Computed values

| Crystal | Space group | System | Method | Remark | Result |
|---|---|---|---|---|---|
| calcium hafnium sulfide Ca<sub>6</sub>HfS<sub>8</sub> | Fm-3m, #225 | - | PBEsol | - | volume 23.3 Å³/atom |
| strontium copper germanide SrCuGe<sub>3</sub> | I4mm, #107 | - | r2SCAN | - | energy of formation -0.34 eV/atom |
| cesium uranium gold sulfide CsUAuS<sub>3</sub> | Cmcm, #63 | - | PBEsol | - | density 7.066 g/cm³; mean distance to the nearest neighbour 2.655 Å; lattice constant a 4.014 Å; lattice constant b 15.27 Å; lattice constant c 10.18 Å; mean distance from the S site to its first shell of neighbours 2.614 Å |
| titanium niobium boride Ti<sub>3</sub>NbB<sub>4</sub> | R-3m, #166 | - | vdW-DF3-opt2 | - | calculated band gap 0.00 eV |
| ZrMoSe2Te2 | P-3m1 | - | OFR2 | - | calculated band gap 0.00 eV |
| double perovskite strontium aluminum niobate | - | (111) in-plane biaxial strain of +0.75% | PBEsol | - | volume 11.8 Å³/atom |
| cesium copper fluoride CsCuF<sub>6</sub> | R-3, #148 | (10-10) in-plane biaxial strain of +1.5%, no out-of-plane cell relaxation | r2SCAN | - | energy relative to the unstrained cell 0.867 meV/atom; mean in-plane stress, positive in tension 0.561 GPa |
| Li2GaMnSe4 | P2/m | - | PET-OMat-S (machine-learned potential) | - | energy of formation -0.75 eV/atom |
| Cu3RuF7 | Cm | - | PBEsol | - | bulk modulus 52 GPa |
| zirconium molybdenum selenide ZrMo<sub>2</sub>Se<sub>8</sub> | P-3m1, #164 | - | r2SCAN | - | hole mass (harmonic mean over directions) 0.504 m_e |
| cesium rubidium lanthanum oxide CsRbLa<sub>2</sub>O<sub>4</sub> | P-6m2, #187 | - | HSE06 | - | calculated smallest direct gap 4.489 eV; median energy of the optical transitions 10.46 eV |
| Zr-Mn compound ZrMn<sub>2</sub> | Fd-3m, #227 | - | r2SCAN | doubtful | density of states within about 0.2 eV of the Fermi level 1.280 states/eV per atom; spin polarisation near the Fermi level -7.99 % |
| cobalt metaborate | C2/c, #15 | up-down-up-down spin configuration | LDA | - | net moment 0.00 μB/atom |
| Au<sub>3</sub>Bi<sub>3</sub>Te<sub>5</sub>Se | Cm, #8 | - | r2SCAN | doubtful: the cells may differ in a second way, such as a distortion that only some of them made, so their differences needn't come from the stated change | volume 31.2 Å³/atom |
| arsenic monosulfide | C2/c, #15 | 3 GPa | HSE06+D3(BJ) | doubtful | mean electron mass 0.48 m_e |
| Au-Ag-Sn compound Au<sub>2</sub>AgSn | P4/mmm, #123 | - | MACE-MPA-0 (machine-learned potential) | - | lowest optical phonon at the zone centre (negative if imaginary) 50.39 cm⁻¹ |